DFT results

According to DD-RSH-CAM, tetragonal ZnSiN$_2$ (zinc silicon nitride) [No. 122] (at 4.5 GPa) has a calculated smallest direct gap of 5.571 eV.
At the r2SCAN level, cubic NbK$_2$AsO$_6$ [No. 225] shows a mean electron mass of 0.34 electron masses.